Q: What does PET-OMat-S (machine-learned potential) give for CrMoMn2Rh12 in I4/mmm?
A: The incompressibility is 221 GPa.

Task: estimate the SCAN+rVV10 result for scandium monotelluride in #194 (biaxial ε∥ = +1.5%, (10-10) plane).
Answer: density of states within about 0.2 eV of the Fermi energy 0.575 states/eV per atom, E(ε) − E(0) 2.826 meV/atom and mean biaxial stress (tension positive) 1.496 GPa